{"compound": "ordered Si1.75Ge1.25P4", "space_group": "P1, triclinic", "method": "r2SCAN meta-GGA", "mean distance from Ge to its 4 nearest neighbours [Å]": 2.335}
{"compound": "SnSi3GeO9", "space_group": "C2", "method": "r2SCAN meta-GGA", "mean distance from Ge to its 4 nearest neighbours [Å]": 1.854, "mean distance from Si to its 4 nearest neighbours [Å]": 1.631}
{"compound": "GeSSe", "space_group": "P21/c, monoclinic", "method": "r2SCAN+D3(BJ)", "mean distance from Ge to its 4 nearest neighbours [Å]": 2.297}
{"compound": "Cu4SiGeTe6", "space_group": "Cm, monoclinic", "method": "r2SCAN meta-GGA", "mean distance from Ge to its 4 nearest neighbours [Å]": 2.671, "mean distance from Si to its 4 nearest neighbours [Å]": 2.577}
{"compound": "Si3GeS4Se4", "space_group": "Imm2, orthorhombic", "method": "r2SCAN+D3(BJ)", "mean distance from Ge to its 4 nearest neighbours [Å]": 2.290}
{"compound": "Ba2GeS2Se2", "space_group": "P21/m, monoclinic", "method": "r2SCAN meta-GGA", "mean distance from Ge to its 4 nearest neighbours [Å]": 2.282}
{"compound": "Li4Sr3Ge2N6", "space_group": "C2/m", "method": "HSE06 hybrid DFT", "mean distance from Ge to its 4 nearest neighbours [Å]": 1.897}
{"compound": "Si6CGe5", "space_group": "C2, monoclinic", "method": "r2SCAN meta-GGA", "mean distance from Ge to its 4 nearest neighbours [Å]": 2.389}